1. hexagonal Ru (ruthenium) (space group P63/mmc), fluorine hopping between interstitial positions, rate-limiting transition state for 3D diffusion, F adjacent to 3 Ru: r2SCAN shortest F-Ru distance 1.93 Å, distance of F from the nearest ideal Ru site 1.56 Å, length of F's hop 1.59 Å